According to RPBE at r²SCAN's lattice, the Si–Ta complex (Si_Zr–Ta_Zr) in monoclinic ZrO2 (space group P21/c, monoclinic) (C1-symmetric defect with net charge -1) has a mean separation of the defect's silicon atom from 3 neighbouring oxygen atoms of 1.781 Å.